DFT results

Task: estimate the rev-vdW-DF2 result for ZrBr₂ (zirconium dibromide) [R3m].
Answer: volume per atom 25 Å³/atom